First-principles data

compound; symmetry; system; functional; remark; result
Au2ZrOSe4; Pm; -; r2SCAN+rVV10; -; enthalpy of formation -0.91 eV per atom
Au2RuO5; P21/m; -; DFT-r2SCAN; -; net spin moment 0.00 μ_B/atom
PtWCl6; R-3; -; r2SCAN+rVV10; -; net spin moment 0.00 μ_B/atom
SrLa2SnTe2; P-3m1; -; DFT-r2SCAN; -; net spin moment 0.00 μ_B/atom
Nb4C3N; R-3m; -; the RPA on the bulk modulus (on r2SCAN's orbitals); -; random phase approximation (RPA) bulk modulus B 307 GPa
Ba5Mn3Os2O15; R-3m; -; r2SCAN+U; -; "largest atomic magnetic moment 4.11 μB; saturation magnetic polarisation J_s 0.24 T; absolute value of the spin polarization at E_F 100 %; energy of the lowest non-ferromagnetic order relative to the ferromagnetic state -53 meV per magnetic atom"
Sm5Fe2Ga; I4/mcm; -; DFT-r2SCAN; 4f moments left out; "largest atomic magnetic moment 2.56 μB; saturation magnetic polarisation J_s 0.00 T; absolute value of the spin polarization at E_F 0.00 %; energy of the lowest non-ferromagnetic order relative to the ferromagnetic state -41 meV per magnetic atom"
Mg3WP4; C2/c; -; r2SCAN+rVV10; -; calculated band gap 0.00 eV
FeCuGe; Pbcm; -; DFT-r2SCAN; -; enthalpy of formation 0.12 eV per atom
phosphenic fluoride; P212121; -; diffusion Monte Carlo on cohesion (with LDA's fixed nodes); -; DMC atomization energy per atom 4.83 eV per atom
(131)-oriented Cs3Cd2VS6 surface; C2/c; -; r2SCAN+rVV10; -; surface energy per unit area 0.26 J m⁻²
Mg5Ni2O8; P-3m1; -; DFT-r2SCAN; -; net spin moment 0.00 μ_B/atom
PtO(SeO4); P212121; -; r2SCAN+rVV10; -; "density 6.23 g/cm3; decomposition energy ΔE_d (compound minus competing phases) 103 meV/atom; atomization energy per atom 3.83 eV per atom"
AgCuFeO2ClF; P4/nmm; -; r2SCAN+U; -; "largest atomic magnetic moment 3.79 μB; saturation magnetic polarisation J_s 0.00 T; energy of the lowest non-ferromagnetic order relative to the ferromagnetic state -121 meV per magnetic atom"
BiScIrO6; P-31c; -; r2SCAN+rVV10; -; "density 7.75 g/cm3; decomposition energy ΔE_d (compound minus competing phases) 52 meV/atom; atomization energy per atom 5.27 eV per atom"
K3MoCr2H12; C2/m; -; DFT-r2SCAN; -; "G 11 GPa; E-modulus 29 GPa"
Sr4Y4Mn2Fe3Zr3O24; P21/c; -; DFT-r2SCAN; -; "largest altermagnetic band splitting 0.06 eV; mean altermagnetic band splitting 0.011 eV; energy of the lowest non-altermagnetic order relative to the lowest altermagnetic order 0.0 meV per magnetic atom"
Mg2TiNbO5N; P-1; -; DFT-r2SCAN; -; volume 10.8 Å³/atom
Mn3Ti8N12; C2/m; -; DFT-PBEsol; -; net spin moment 0.38 μ_B/atom
CoNi2Ge2; P21/m; -; DFT-r2SCAN; the magnetic order is undecided; net spin moment 0.36 μ_B/atom
YFe10Ge2; Immm; compare: mixture; DFT-PBEsol; -; DFT energy gap at the PBEsol level 0.00 eV
ZrFeAl4; P4/mmm; -; DFT-r2SCAN; -; incompressibility 116 GPa
HfMoFe5Al3; C2/m; -; DFT-r2SCAN; -; incompressibility 132 GPa
CoPtGa2O6; Pnnm; -; DFT-HSE06; -; volume 10.6 Å³/atom